Computed values

[GGA-PBEsol] rhombohedral GaBP2 (R3m, rhombohedral) (remark: without LO-TO splitting): highest Γ-point phonon frequency = 750 cm-1
[PET-OMat-S (machine-learned potential)] tetragonal CrIrPd6 (P4/mmm, tetragonal) (remark: without LO-TO splitting): highest Γ-point phonon frequency = 215 cm-1